vdW-DF-C09 gives As2SSe2 (R-3m) (remark: doubtful) a direction-averaged hole mass m_h (harmonic mean) of 0.349 m_e.

DFT (PBEsol) gives Cu6TaVTe8 (P-4m2) (+3% biaxial strain in the (110) plane) a direction-averaged hole mass m_h (harmonic mean) of 0.398 m_e, a ΔE vs. the undeformed cell of 9.264 meV atom⁻¹ and a mean in-plane stress σ_∥ (positive = tensile) of 1.962 GPa.

DFT (LDA) predicts that Sn2ZnO2Cl2 (C2/m) has a direction-averaged hole mass m_h (harmonic mean) of 0.871 m_e.

mBEEF gives C34H20F4O2 (P-1) (under 6 GPa pressure) (remark: doubtful) a direction-averaged hole mass m_h (harmonic mean) of 1.516 m_e.

DFT (r2SCAN) gives In2Si2O7 (C2/m) (remark: doubtful) a direction-averaged hole mass m_h (harmonic mean) of 2.272 m_e.

mBJ predicts that TiMgSi2O7 (C2) (remark: doubtful) has a direction-averaged hole mass m_h (harmonic mean) of 3.506 m_e.

DFT (r2SCAN) predicts that LaScGeN2O2 (P3m1) (remark: doubtful) has a direction-averaged hole mass m_h (harmonic mean) of 1.537 m_e.

DFT (r2SCAN) predicts that AlGa2B2As5 (Cm) has a direction-averaged hole mass m_h (harmonic mean) of 0.207 m_e.

SG4 predicts that C3H6CrN2O6 (P21/m) (biaxially strained by -2.25% in the (001) plane) (remark: doubtful) has a direction-averaged hole mass m_h (harmonic mean) of 4.731 m_e.

r²SCAN+rVV10 predicts that LaLuV2O8 (I-4m2) (-2.4% biaxial strain in the (100) plane) (remark: doubtful) has a direction-averaged hole mass m_h (harmonic mean) of 1.466 m_e.

DFT (r2SCAN) gives orthorhombic Bi2Se3 (Pnma) (-1.5% biaxial strain in the (001) plane) a direction-averaged hole mass m_h (harmonic mean) of 0.958 m_e, a ΔE vs. the undeformed cell of 2.250 meV atom⁻¹ and a mean in-plane stress σ_∥ (positive = tensile) of -0.804 GPa. Measurements on unstrained Bi2Se3 (R-3m) find a hole mass of 0.25 m_e (cyclotron mass, B perpendicular to c).

r²SCAN+D3(BJ) gives C2H4N2Te2 (P21/c) (remark: doubtful) a direction-averaged hole mass m_h (harmonic mean) of 1.043 m_e.

DFT (PBEsol) gives HfBi12O20 (I23) (biaxially strained by +3.6% in the (001) plane) a direction-averaged hole mass m_h (harmonic mean) of 1.169 m_e, a ΔE vs. the undeformed cell of 14.70 meV atom⁻¹ and a mean in-plane stress σ_∥ (positive = tensile) of 4.001 GPa.

DFT (PBEsol) gives Hg3AsI3 (Pm) (remark: doubtful: the gap is so narrow that the bands may be inverted) a direction-averaged hole mass m_h (harmonic mean) of 0.065 m_e.

DFT (PBEsol) gives CdBaAsF (P4/nmm) (under uniaxial strain of -1.5% in the [001] direction) a direction-averaged hole mass m_h (harmonic mean) of 0.349 m_e, a ΔE vs. the undeformed cell of 0.689 meV atom⁻¹ and a uniaxial stress (+ tensile, − compressive) of -0.623 GPa.

DFT (r2SCAN) gives Na2AgAsS4 (Pmn21) a direction-averaged hole mass m_h (harmonic mean) of 1.196 m_e.

DFT (r2SCAN) predicts that BaCaMg4Bi4 (Cmme) has a direction-averaged hole mass m_h (harmonic mean) of 0.273 m_e.

mBJ gives GaBiTa2O8 (Cm) (remark: doubtful) a direction-averaged hole mass m_h (harmonic mean) of 2.286 m_e.

DFT (PBEsol) predicts that Al3Tl2P3S3 (Pmm2) has a direction-averaged hole mass m_h (harmonic mean) of 0.721 m_e.

r²SCAN+D3(BJ) gives C7H8N4Te (P21) (remark: doubtful) a direction-averaged hole mass m_h (harmonic mean) of 4.707 m_e.

DFT (r2SCAN) predicts that Al6GaP4As3 (R3m) (+0.8% biaxial strain in the (0001) plane) has a direction-averaged hole mass m_h (harmonic mean) of 0.318 m_e, a ΔE vs. the undeformed cell of 1.590 meV atom⁻¹ and a mean in-plane stress σ_∥ (positive = tensile) of 1.487 GPa.

optPBE-vdW gives Ti2BiNaO6 (C2/c) a direction-averaged hole mass m_h (harmonic mean) of 4.122 m_e.

DFT (r2SCAN) gives Be4NaAs2P (C2/m) a direction-averaged hole mass m_h (harmonic mean) of 0.362 m_e.

optB88-vdW predicts that ZrHf3S8 (R-3m) (under uniaxial strain of +3.6% in the [1-100] direction, other dimensions fixed) has a direction-averaged hole mass m_h (harmonic mean) of 0.869 m_e.